DFT results

At the RPBE//r2SCAN+rVV10 level, the reaction O-H* + LaCp3 → O-La(C5H5)2* + CpH (first ligand exchange) on hydroxylated α-cristobalite SiO2(101) (single silanols, 4.9 OH/nm²) (calculated in a cell of 1.63 square nanometers) (remark: not checked against measurements) shows a reactant Ead (negative for exothermic adsorption) of -0.03 eV, an E(separated products) − E(separated reactants) of 0.24 eV, a ΔE_rxn (separated reactants → separated products, best site found) of -0.11 eV, an energy of reaction with all products still adsorbed, relative to the isolated reactants of 0.11 eV and a desorption energy of the gas-phase product of 0.13 eV.